At the HSE06 level, YAlCO (No. 166) shows an atomic volume of 13 Å³/atom.
According to HSE06, HgCu2SbS4 (No. 42) has a calculated E_gap of 0.0 eV.
At the HSE12 level, the Mg2Zn3S4Se(100) surface (No. 119) (thickness t = 3.9 Å) shows an electron affinity χ of 2.8 eV.
At the LDA level, potassium sodium palladium sulfide (KNaPdS2) (No. 36) shows a conduction-band effective mass of 0.68 mₑ.
At the LAK level, the Ta-Ru-Pt compound Ta5Ru6Pt (No. 12) shows a mean density of states in a window of roughly ±0.4 eV centred on EF of 0.485 states/eV per atom.
According to HSE06, a (11-20)-oriented surface of scandium oxide (ScO) (No. 166) (thickness t = 4.9 Å) has a calculated E_gap of 0.0 eV.
At the PET-OMat-S (machine-learned potential) level, Ga3Al2N2Sb2P (No. 8) shows a transverse sound velocity vt of the polycrystalline aggregate of 2.846 km s⁻¹ and a ΘD (elastic) of 353.6 K.
According to r2SCAN+SOC, a (100)-oriented surface of titanium molybdenum germanide (Ti2MoGe2) (No. 127) (thickness t = 13.2 Å) has a workfunction of 4.3 eV.
At the r2SCAN+D3(BJ) level, Al2SnIBr5 (P1) shows an atomic volume of 34 Å³/atom.
According to HISS, an As-for-P substitution in Sc8P3S4O (No. 166) (1/6 substitution) has a mean density of states in a window of roughly ±0.4 eV centred on EF of 0.309 states/eV per atom.
At the HSE06 level, indium gallium phosphide (InGa2P3) (No. 5) shows a calculated E_gap of 2.1 eV.
At the HSE06 level, a (101)-oriented surface of calcium tungsten oxide (CaWO4) (No. 88) (thickness t = 9.5 Å) shows a calculated E_gap of 5.8 eV.
At the PBEsol level, a Pd-for-Ta substitution in Ta-Co-Al compound TaCo2Al (No. 225) (1/8 substitution) shows a length of lattice vector a of 5.868 angstrom, a ⟨d⟩ from the doped site to its 8 NNs of 2.621 angstrom and a relative variation of the volume per atom of -1.050 %.
At the HISS level, a (110)-oriented surface of rubidium rhodium cobalt sulfide (Rb2RhCo2S4) (No. 69) (thickness t = 9.8 Å) shows a largest on-site spin moment of 1.957 Bohr magnetons.
At the LDA level, hafnium zirconium titanium oxide (Hf2ZrTiO8) (No. 44) (remark: doubtful: it includes the strain energy of another functional's geometry) shows a mixing enthalpy with respect to Immm Hf3TiO8 and Immm Zr3TiO8 of 0.923 meV atom⁻¹.
At the HSE06 level, a Ti-for-Mn substitution in W-Mn compound WMn2 (No. 227) (1/16 substitution) (remark: doubtful: the cell isn't fully relaxed) shows a substitution energy E_sub of -2.1 eV.
At the PBEsol level, vanadium sulfide (V5S4) (No. 87) shows a ΔHf of -1.1 eV/atom.
According to r2SCAN, a Sn-for-vanadium substitution in vanadium tungsten nitride (V2W3N5) (No. 187) (1/8 substitution) (remark: doubtful: the cells may differ in a second way, such as a distortion that only some of them made, so their differences needn't come from the stated change) has a substitution energy E_sub of 5.9 eV.
At the LAK level, a neutral Rh vacancy (4-fold site) in Mg4Rh7As6 (Im-3m) (34-atom cell, from the pure elements) (remark: doubtful: it includes the strain energy of another functional's geometry) shows an energy of formation of 1.3 eV.
At the PBEsol level, a (100)-oriented surface of europium iron oxide (EuFeO3) (No. 62) (thickness t = 5.3 Å) (remark: not the ground state) shows a net magnetization of 2.0 μB per atom.
At the PBEsol level, a neutral F interstitial defect in Sn3Ge12Si (No. 156) (48 atoms per supercell, pure elements as reference) shows an energy of formation of -2.5 eV.
At the r2SCAN level, a Si-for-As substitution in Ta5As2P3 (No. 187) (1/6 substitution) shows a substitution energy E_sub of 1.2 eV.
According to PBEsol, a Ta-for-Ti substitution in γ′-TiCo3 (1/8 substitution) has a substitution energy E_sub of 0.1 eV.
At the rVV10 level, MgSnGe2O6 (R3) shows a lowest zone-center optical phonon frequency (negative if imaginary) of 60.78 cm-1.